Calculated properties

rhombohedral InMoO₃ (space group No. 148) by r2SCAN+U => density 6.88 g/cm³
Ba3MoOSe4 (space group P-1) by r²SCAN => density 5.02 g/cm³, energy above competing phases 88 meV/atom, cohesive energy 4.73 eV/atom
monoclinic ZrRu₂O₇ (space group No. 14) by r2SCAN+rVV10 => density 6.17 g/cm³, energy above competing phases 35 meV/atom
orthorhombic SnIrS₄ (space group No. 57) by r2SCAN+rVV10 => density 5.69 g/cm³, energy above competing phases 21 meV/atom, cohesive energy 4.40 eV/atom